Calculated properties

triclinic Mg₅Se₅SrTe (P1) was studied in WC (remark: doubtful: it includes the strain energy of another functional's geometry), where its ΔE_mix vs. C2/m SrMg₅Te₆ and C2/m SrMg₅Se₆ equals 15.45 meV atom⁻¹.